Calculated properties

* Si-I, substitutional zinc atom neighboring a substitutional germanium atom (ZnSi–GeSi), charge 0, spin 1, about Cs symmetry, nucleus: Si with 4 Si at 2.36 to 2.37 Å, 7.73 Å from the atom with the most spin, mean of 2 alike: PBEsol on HSE06 geometries (remark: the ground state is unsure) net spin within the atom's Voronoi cell 0.029 electrons